First-principles data

Task: estimate the PBEsol with a finer k-mesh on r²SCAN+rVV10 geometries result for an MFM capacitor of o-phase (Pca21) Hf₀.₅Zr₀.₅O₂ (001) with its ZrN(001) top and bottom electrodes shorted (8 cation planes thick, ordered alloy, rock-salt ZrN strained to fit the film, abrupt single-domain model, polarization counted from cubic fluorite, polarized from bottom to top, with one O moved from the film's outermost layer into the electrode at the bottom interface, one per 53 Å², neutral cell) (remark: the same calculation in r2SCAN+rVV10 missed its lab check; the defect may be spread over several sites; includes a slide or shear of the stack; includes the electrode's rearranging).
Answer: energy change on moving that oxygen atom into the electrode 3.38 eV